formula; case; method; remark; result
aqueous-phase scission of the indium–phosphorus bond in InCl2(H2O)-PH2 (a molecular model for InP) by H3PO4; 3 additional explicit water molecules, 1 M etchant, pathway in which the metal first binds the incoming group; ωB97M-V/SMD//B3LYP-D4; "this method missed its lab check; the change with temperature is unreliable; the metal has fewer neighbors than in many solids, so may react far more easily than its film; the metal may hold too few waters; ωB97M-V's barriers on metals are below measured ones"; "Gibbs free energy barrier at 80 °C (largest rise from the reactants or any preceding minimum) 67.8 kJ mol⁻¹; log10 of the Eyring rate constant per bond (s⁻¹) at 80 °C and 1 M etchant 2.8; Gibbs free energy barrier at 160 °C (largest rise from the reactants or any preceding minimum) 85.3 kJ mol⁻¹; log10 of the Eyring rate constant per bond (s⁻¹) at 160 °C and 1 M etchant 2.7"
the aqueous cleavage of the Si-C bond of Si(OH)2F-CH2SiH3 (a cluster model of SiC or SiCO) by OH⁻; 3 further explicit waters, etchant at 1 mol/L, associative path; ωB97M-V/SMD//B3LYP-D4; "this method missed its lab check; the change with temperature is unreliable"; "Gibbs free energy barrier at 80 °C (largest rise from the reactants or any preceding minimum) 115.9 kJ mol⁻¹; log10 of the Eyring rate constant per bond (s⁻¹) at 80 °C and 1 M etchant -4.3"
the aqueous cleavage of the Si-O bond of Si(OH)3-OAl(OH)2(H2O) (a cluster model of a silicate of Al) by HF2⁻; 3 further explicit waters, etchant at 1 mol/L, associative path; ωB97M-V/SMD//B3LYP-D4; "this method missed its lab check; the change with temperature is unreliable; the metal has fewer neighbors than in many solids, so may react far more easily than its film; the metal may hold too few waters; forms with a further bridge, which can be much lower, were left out"; "Gibbs free energy barrier at 80 °C (largest rise from the reactants or any preceding minimum) 53.6 kJ mol⁻¹; log10 of the Eyring rate constant per bond (s⁻¹) at 80 °C and 1 M etchant 4.9"
Ge–Cl bond cleavage in Ge(OH)3-Cl by F⁻ in aqueous solution; associative pathway, 3 additional explicit waters, etchant concentration 1 mol/L; ωB97M-V/SMD//B3LYP-D4; "this method missed its lab check; the change with temperature is unreliable"; "Gibbs free energy barrier at 80 °C (largest rise from the reactants or any preceding minimum) 33.5 kJ mol⁻¹; log10 of the Eyring rate constant per bond (s⁻¹) at 80 °C and 1 M etchant 7.9"
the aqueous cleavage of the Si-C bond of Si(OSiH3)2(OH)-CH3 (a cluster model of a low-k organosilicate) by OH⁻; 3 further explicit waters, etchant at 1 mol/L, associative path; ωB97M-V/SMD//B3LYP-D4; "this method missed its lab check; the change with temperature is unreliable"; "Gibbs free energy barrier at 80 °C (largest rise from the reactants or any preceding minimum) 140.7 kJ mol⁻¹; log10 of the Eyring rate constant per bond (s⁻¹) at 80 °C and 1 M etchant -8.0"
Si–C bond cleavage in the low-k organosilicate cluster model SiF3–CH3 by F⁻ with NH4⁺ in aqueous solution; 3 additional explicit water molecules, 1 M preassociated etchant, associative pathway; ωB97M-V/SMD//B3LYP-D4; "this method missed its lab check; the change with temperature is unreliable"; "Gibbs free energy barrier at 80 °C (largest rise from the reactants or any preceding minimum) 132.1 kJ mol⁻¹; per-bond log10 TST rate (rate in s⁻¹) for 1 M preassociated etchant at T = 80 °C -6.7"
water-induced Si–H bond rupture in SiH(GeH3)2–H, a cluster model for SiGe, in aqueous solution; neat H₂O, direct path not via an adduct, 3 added explicit H₂O; ωB97M-V/SMD//B3LYP-D4; "this method missed its lab check; the change with temperature is unreliable"; "Gibbs free energy barrier at 80 °C (largest rise from the reactants or any preceding minimum) 142.4 kJ mol⁻¹; log10 of the pseudo-first-order Eyring rate constant per bond in s⁻¹ at 80 °C in pure water -8.2; Gibbs free energy barrier at 160 °C (largest rise from the reactants or any preceding minimum) 156.7 kJ mol⁻¹; log10 of the pseudo-first-order Eyring rate constant per bond in s⁻¹ at 160 °C in pure water -5.9"
aqueous cleavage of the In-O bond of In(OH)2(H2O)-OIn(OH)2(H2O) (a cluster model of In2O3) by oxalic acid; 3 additional explicit water molecules, 1 M etchant, pathway in which the metal first binds the incoming group; ωB97M-V/SMD//B3LYP-D4; "this method missed its lab check; the change with temperature is unreliable; rough, as its top isn't a saddle; the metal has fewer neighbors than in many solids, so may react far more easily than its film; the metal may hold too few waters; ωB97M-V's barriers on metals are below measured ones; forms with a further bridge, which can be much lower, were left out"; "Gibbs free energy barrier at 80 °C (largest rise from the reactants or any preceding minimum) 55.2 kJ mol⁻¹; log10 of the Eyring rate constant per bond (s⁻¹) at 80 °C and 1 M etchant 4.7"
reaction of H3O⁺(aq) with the InN model cluster InCl2(H2O)-NH2 that hydrolyzes the In–N bond; hydrolytic pathway, 1 M etchant, 3 added explicit waters; ωB97M-V/SMD//B3LYP-D4; "this method missed its lab check; the change with temperature is unreliable; the metal has fewer neighbors than in many solids, so may react far more easily than its film; the metal may hold too few waters; ωB97M-V's barriers on metals are below measured ones"; "Gibbs free energy barrier at 80 °C (largest rise from the reactants or any preceding minimum) 62.8 kJ mol⁻¹; log10 of the Eyring rate constant per bond (s⁻¹) at 80 °C and 1 M etchant 3.6; Gibbs free energy barrier at 160 °C (largest rise from the reactants or any preceding minimum) 63.9 kJ mol⁻¹; log10 of the Eyring rate constant per bond (s⁻¹) at 160 °C and 1 M etchant 5.2"
the aqueous cleavage of the Ga-O bond of [Ga(OH)3-OSi(OH)3]⁻ (a cluster model of a silicate of Ga) by HF2⁻; 3 further explicit waters, etchant at 1 mol/L, a path on which the metal first binds the new group; ωB97M-V/SMD//B3LYP-D4; "this method missed its lab check; the change with temperature is unreliable; continuum solvation is poor at so high a charge; the metal has fewer neighbors than in many solids, so may react far more easily than its film; the metal may hold too few waters; ωB97M-V's barriers on metals are below measured ones; forms with a further bridge, which can be much lower, were left out"; "Gibbs free energy barrier at 80 °C (largest rise from the reactants or any preceding minimum) 45.7 kJ mol⁻¹; log10 of the Eyring rate constant per bond (s⁻¹) at 80 °C and 1 M etchant 6.1"
the aqueous oxidation of the Si-Si bond of Si(SiH3)(SnH3)(OH)-SiH3 (a cluster model of SiGeSn) by peracetic acid; 3 further explicit waters, etchant at 1 mol/L, multistep oxidation; ωB97M-V/SMD//B3LYP-D4; "this method missed its lab check; the change with temperature is unreliable"; "Gibbs free energy barrier at 80 °C (largest rise from the reactants or any preceding minimum) 95.6 kJ mol⁻¹; log10 of the Eyring rate constant per bond (s⁻¹) at 80 °C and 1 M etchant -1.3"
Si–H bond-breaking reaction of the model silicon cluster Si(SiH3)F2-H with HF2⁻ in water; associative pathway, 3 additional explicit waters, etchant concentration 1 mol/L; ωB97M-V/SMD//B3LYP-D4; "this method missed its lab check; the change with temperature is unreliable"; "Gibbs free energy barrier at 80 °C (largest rise from the reactants or any preceding minimum) 40.3 kJ mol⁻¹; log10 of the Eyring rate constant per bond (s⁻¹) at 80 °C and 1 M etchant 6.9"
the aqueous cleavage of the Si-N bond of Si(NH2)2F-NHSiH3 (a cluster model of silicon nitride) by HF; 6 further explicit waters, etchant at 1 mol/L, associative path; ωB97M-V/SMD//B3LYP-D4; "this method missed its lab check; the change with temperature is unreliable; probably overstates the barrier, as another protonated group would leave first; ωB97M-V's Si-N barriers are far below those from measured etch rates"; "Gibbs free energy barrier at 80 °C (largest rise from the reactants or any preceding minimum) 52.9 kJ mol⁻¹; log10 of the Eyring rate constant per bond (s⁻¹) at 80 °C and 1 M etchant 5.0"
aqueous cleavage of the Si-O bond of Si(OH)-O at a corner of the prism Si6O9, on the edge between its two triangles, whose other corners bear H (a cluster model of SiO2) by OH⁻; associative pathway, 3 additional explicit waters, etchant concentration 1 mol/L; ωB97M-V/SMD//B3LYP-D4; "this method missed its lab check; the change with temperature is unreliable"; "Gibbs free energy barrier at 80 °C (largest rise from the reactants or any preceding minimum) 68.8 kJ mol⁻¹; log10 of the Eyring rate constant per bond (s⁻¹) at 80 °C and 1 M etchant 2.7"
Ge-Ge scission by H2O(l) (Ge model cluster: Ge(GeH3)(OH)2-GeH3); 3 additional explicit water molecules, pure water, associative mechanism; ωB97M-V/SMD//B3LYP-D4; "this method missed its lab check; the change with temperature is unreliable; ωB97M-V's barriers for Ge and SiGe are far above those from measured etch rates"; "Gibbs free energy barrier at 80 °C (largest rise from the reactants or any preceding minimum) 145.6 kJ mol⁻¹; log10 of the pseudo-first-order Eyring rate constant per bond in s⁻¹ at 80 °C in pure water -8.7; Gibbs free energy barrier at 160 °C (largest rise from the reactants or any preceding minimum) 160.4 kJ mol⁻¹; log10 of the pseudo-first-order Eyring rate constant per bond in s⁻¹ at 160 °C in pure water -6.4"
aqueous cleavage of the B-O bond of [B(OH)F2-OSiH3]⁻ (a cluster model of borosilicate glass) by acid hydrolysis with H3O⁺; microsolvated by 3 additional H2O, c(etchant) = 1 mol/L, dissociative path; ωB97M-V/SMD//B3LYP-D4; "this method missed its lab check; the change with temperature is unreliable; rough, as its top isn't a saddle"; "Gibbs free energy barrier at 80 °C (largest rise from the reactants or any preceding minimum) 64.3 kJ mol⁻¹; log10 of the Eyring rate constant per bond (s⁻¹) at 80 °C and 1 M etchant 3.4; Gibbs free energy barrier at 160 °C (largest rise from the reactants or any preceding minimum) 78.4 kJ mol⁻¹; log10 of the Eyring rate constant per bond (s⁻¹) at 160 °C and 1 M etchant 3.5"
aqueous-phase scission of the indium–phosphorus bond in In(OH)2(H2O)-PH2 (a molecular model for InP) by HF; 3 additional explicit water molecules, 1 M etchant, pathway in which the metal first binds the incoming group; ωB97M-V/SMD//B3LYP-D4; "this method missed its lab check; the change with temperature is unreliable; the metal has fewer neighbors than in many solids, so may react far more easily than its film; the metal may hold too few waters; ωB97M-V's barriers on metals are below measured ones"; "maximum Gibbs energy rise from the reactants or any on- or off-path minimum to a later transition state at 80 °C 82.0 kJ mol⁻¹; log10 of the Eyring rate constant per bond (s⁻¹) at 80 °C and 1 M etchant 0.7"
aqueous cleavage of the Si-Si bond of SiH-Si at a corner of a ten-atom cage cut from silicon and capped with H, as on a (111) face (a cluster model of silicon) by HF; associative pathway, 3 additional explicit waters, etchant concentration 1 mol/L; ωB97M-V/SMD//B3LYP-D4; "this method missed its lab check; the change with temperature is unreliable"; "Gibbs free energy barrier at 80 °C (largest rise from the reactants or any preceding minimum) 133.5 kJ mol⁻¹; log10 of the Eyring rate constant per bond (s⁻¹) at 80 °C and 1 M etchant -6.9"
aqueous-phase scission of the germanium–oxygen bond in Ge(OH)3-OGe(OH)3 (a molecular model for GeO2) by NH3; associative pathway, 3 additional explicit waters, etchant concentration 1 mol/L; ωB97M-V/SMD//B3LYP-D4; "this method missed its lab check; the change with temperature is unreliable"; "Gibbs free energy barrier at 80 °C (largest rise from the reactants or any preceding minimum) 70.6 kJ mol⁻¹; log10 of the Eyring rate constant per bond (s⁻¹) at 80 °C and 1 M etchant 2.4"
the aqueous cleavage of the Nb-N bond of NbO(OH)2-NHNbO(OH)2 (a cluster model of the oxidised surface of a nitride of Nb) by H3PO4; 3 further explicit waters, etchant at 1 mol/L, a path on which the metal first binds the new group; ωB97M-V/SMD//B3LYP-D4; "this method missed its lab check; the change with temperature is unreliable; another path, with a much lower barrier, may be taken instead; the metal has fewer neighbors than in many solids, so may react far more easily than its film; the metal may hold too few waters; ωB97M-V's barriers on metals are below measured ones; forms with a further bridge, which can be much lower, were left out"; "Gibbs free energy barrier at 80 °C (largest rise from the reactants or any preceding minimum) 18.7 kJ mol⁻¹; log10 of the Eyring rate constant per bond (s⁻¹) at 80 °C and 1 M etchant 10.1; Gibbs free energy barrier at 160 °C (largest rise from the reactants or any preceding minimum) 19.2 kJ mol⁻¹; log10 of the Eyring rate constant per bond (s⁻¹) at 160 °C and 1 M etchant 10.6"
aqueous-phase scission of the Si-C linkage by F⁻ in the SiF3-CH3 cluster representing a low-κ organosilicate dielectric; no further explicit waters, etchant at 1 mol/L, associative path; ωB97M-V/SMD//B3LYP-D4; "this method missed its lab check; the change with temperature is unreliable; rough, as its top isn't a saddle; B3LYP-D4 and ωB97M-V disagree, so the saddle may be misplaced; with so few waters the separated reactants lie too high, so the etchant seems too reactive"; "Gibbs free energy barrier at 80 °C (largest rise from the reactants or any preceding minimum) 244.1 kJ mol⁻¹; log10 of the Eyring rate constant per bond (s⁻¹) at 80 °C and 1 M etchant -23.2"
the aqueous cleavage of the Hf-O bond of Hf(OH)2F-OHf(OH)3 (a cluster model of HfO2) by H2O2 (keeping its O-O bond); 3 further explicit waters, etchant at 1 mol/L, a path on which the metal first binds the new group; ωB97M-V/SMD//B3LYP-D4; "this method missed its lab check; the change with temperature is unreliable; the metal has fewer neighbors than in many solids, so may react far more easily than its film; the metal may hold too few waters; ωB97M-V's barriers on metals are below measured ones; forms with a further bridge, which can be much lower, were left out"; "Gibbs free energy barrier at 80 °C (largest rise from the reactants or any preceding minimum) 58.6 kJ mol⁻¹; log10 of the Eyring rate constant per bond (s⁻¹) at 80 °C and 1 M etchant 4.2"
the aqueous cleavage of the Si-O bond of Si(NHSiH3)2(OH)-OSiH3 (a cluster model of silicon oxynitride) by F⁻; 3 further explicit waters, etchant at 1 mol/L, associative path; ωB97M-V/SMD//B3LYP-D4; "this method missed its lab check; the change with temperature is unreliable"; "Gibbs free energy barrier at 80 °C (largest rise from the reactants or any preceding minimum) 80.8 kJ mol⁻¹; log10 of the Eyring rate constant per bond (s⁻¹) at 80 °C and 1 M etchant 0.9"
the aqueous oxidation of the Ge-Si bond of Ge(GeH3)2(OH)-SiH3 (a cluster model of SiGe) by HO2⁻; 3 further explicit waters, etchant at 1 mol/L, multistep oxidation; ωB97M-V/SMD//B3LYP-D4; "this method missed its lab check; the change with temperature is unreliable; a lower path may exist; ωB97M-V's barriers for Ge and SiGe are far above those from measured etch rates"; "Gibbs free energy barrier at 80 °C (largest rise from the reactants or any preceding minimum) 39.4 kJ mol⁻¹; log10 of the Eyring rate constant per bond (s⁻¹) at 80 °C and 1 M etchant 7.0"
hydrolysis of the Si–C bond in the SiCN cluster model Si(NH2)3-CH2SiH3 by H2O in aqueous solution; 3 additional explicit water molecules, pure water, associative mechanism; ωB97M-V/SMD//B3LYP-D4; "this method missed its lab check; the change with temperature is unreliable; probably overstates the barrier, as another protonated group would leave first"; "maximum Gibbs energy rise from the reactants or any on- or off-path minimum to a later transition state at 80 °C 133.2 kJ mol⁻¹; log10 of the pseudo-first-order Eyring rate constant per bond in s⁻¹ at 80 °C in pure water -6.8; maximum Gibbs energy rise from the reactants or any on- or off-path minimum to a later transition state at 160 °C 136.2 kJ mol⁻¹; log10 of the pseudo-first-order Eyring rate constant per bond in s⁻¹ at 160 °C in pure water -3.5"
aqueous cleavage of the Si-Si bond of SiH2-SiH2 in the ring SiH2(SiH2)5 (a cluster model of amorphous silicon) by water; 3 additional explicit water molecules, pure water, associative mechanism; ωB97M-V/SMD//B3LYP-D4; "this method missed its lab check; the change with temperature is unreliable"; "Gibbs free energy barrier at 80 °C (largest rise from the reactants or any preceding minimum) 139.4 kJ mol⁻¹; log10 of the pseudo-first-order Eyring rate constant per bond in s⁻¹ at 80 °C in pure water -7.8; Gibbs free energy barrier at 160 °C (largest rise from the reactants or any preceding minimum) 153.1 kJ mol⁻¹; log10 of the pseudo-first-order Eyring rate constant per bond in s⁻¹ at 160 °C in pure water -5.5"
reaction in which H2O2 in water oxidizes the indium–antimony bond of the InSb model cluster InCl2(H2O)-SbH2; 3 more waters included explicitly, 1 mol dm⁻³ etchant, oxidation proceeds stepwise; ωB97M-V/SMD//B3LYP-D4; "this method missed its lab check; the change with temperature is unreliable; B3LYP-D4 and ωB97M-V disagree, so the saddle may be misplaced; probably too high, as this functional overestimates saddles with a long O-O bond; the metal has fewer neighbors than in many solids, so may react far more easily than its film; the metal may hold too few waters; ωB97M-V's barriers on metals are below measured ones"; "Gibbs free energy barrier at 80 °C (largest rise from the reactants or any preceding minimum) 132.9 kJ mol⁻¹; log10 of the Eyring rate constant per bond (s⁻¹) at 80 °C and 1 M etchant -6.8"
B–F bond rupture in [B(OH)F2-F]⁻ on reaction with OH⁻ under aqueous conditions; microsolvated by 3 additional H2O, c(etchant) = 1 mol/L, dissociative path; ωB97M-V/SMD//B3LYP-D4; "this method missed its lab check; the change with temperature is unreliable; continuum solvation is poor at so high a charge"; "Gibbs free energy barrier at 80 °C (largest rise from the reactants or any preceding minimum) 93.9 kJ mol⁻¹; log10 of the Eyring rate constant per bond (s⁻¹) at 80 °C and 1 M etchant -1.0"
breaking of the Hf-O bond in a cluster model of HfO2, Hf(OH)3-OHf(OH)3, on reaction with HF2⁻ in the aqueous phase; 3 additional explicit water molecules, 1 M etchant, pathway in which the metal first binds the incoming group; ωB97M-V/SMD//B3LYP-D4; "this method missed its lab check; the change with temperature is unreliable; the metal has fewer neighbors than in many solids, so may react far more easily than its film; the metal may hold too few waters; ωB97M-V's barriers on metals are below measured ones; forms with a further bridge, which can be much lower, were left out"; "Gibbs free energy barrier at 80 °C (largest rise from the reactants or any preceding minimum) 47.5 kJ mol⁻¹; log10 of the Eyring rate constant per bond (s⁻¹) at 80 °C and 1 M etchant 5.8"
Si(NH2)2(OH)-NHSiH3 + H2O reaction in aqueous solution (Si–N cleavage, silicon nitride cluster model); 3 additional explicit water molecules, pure water, associative mechanism; ωB97M-V/SMD//B3LYP-D4; "this method missed its lab check; the change with temperature is unreliable; ωB97M-V's Si-N barriers are far below those from measured etch rates"; "Gibbs free energy barrier at 80 °C (largest rise from the reactants or any preceding minimum) 66.9 kJ mol⁻¹; log10 of the pseudo-first-order Eyring rate constant per bond in s⁻¹ at 80 °C in pure water 3.0; Gibbs free energy barrier at 160 °C (largest rise from the reactants or any preceding minimum) 79.2 kJ mol⁻¹; log10 of the pseudo-first-order Eyring rate constant per bond in s⁻¹ at 160 °C in pure water 3.4"
aqueous cleavage of the Si-O bond of Si(OH)2-O in the ring Si(OH)2O(SiH2O)4 (a cluster model of SiO2) by water; 3 additional explicit water molecules, pure water, associative mechanism; ωB97M-V/SMD//B3LYP-D4; "this method missed its lab check; the change with temperature is unreliable"; "Gibbs free energy barrier at 80 °C (largest rise from the reactants or any preceding minimum) 91.3 kJ mol⁻¹; log10 of the pseudo-first-order Eyring rate constant per bond in s⁻¹ at 80 °C in pure water -0.6; Gibbs free energy barrier at 160 °C (largest rise from the reactants or any preceding minimum) 107.4 kJ mol⁻¹; log10 of the pseudo-first-order Eyring rate constant per bond in s⁻¹ at 160 °C in pure water 0.0"
breaking of the Si-O bond in a cluster model of SiO2, SiF3-OSiH3, on reaction with HF2⁻ in the aqueous phase; associative pathway, 3 additional explicit waters, etchant concentration 1 mol/L; ωB97M-V/SMD//B3LYP-D4; "this method missed its lab check; the change with temperature is unreliable; rough, as its top isn't a saddle"; "Gibbs free energy barrier at 80 °C (largest rise from the reactants or any preceding minimum) 34.5 kJ mol⁻¹; log10 of the Eyring rate constant per bond (s⁻¹) at 80 °C and 1 M etchant 7.8"